Calculations on a Si dangling bond (backed by two C and one N) with Al in place of the Si near the interface of nitrided SiO2 on 4H-SiC(11-20) (0.7 Å into the 4H-SiC from interface 2) with HSE06 (remark: one site in one model; this method missed its lab check) yield an isotropic Al-27 hyperfine coupling of the atom with the most spin (charge state -1) of 891.4 MHz.
Calculations on an O vacancy with added 2 H near the interface of amorphous HfO2 on amorphous Al2O3 (0.1 Å into the amorphous Al2O3 from interface 1) with HSE06 (remark: one site in one model; this method missed its lab check) yield an isotropic Al-27 hyperfine coupling of the atom with the most spin (charge state +1) of 786.2 MHz.